First-principles data

Calculations on the (110) face of cubic Co₂GaGe in #225 (8.1 Å slab) with SevenNet-0 (machine-learned potential) yield a surface energy of 0.90 J/m^2.

With PBEsol, we obtain for the (010) face of orthorhombic Ca₂Ni in #62 (5.9 Å slab) a surface energy of 0.72 J/m^2.

With SCAN+rVV10, we obtain for the (11-20) face of rhombohedral Mg₈LaSb₆ in #148 (8.1 Å slab) (remark: doubtful: it includes the strain energy of another functional's geometry) a surface energy of 0.81 J/m^2.

With r2SCAN-L, we obtain for the (100) face of monoclinic CoNiInSb in #4 (14.6 Å slab) (remark: doubtful: it includes the strain energy of another functional's geometry) a surface energy of 0.43 J/m^2.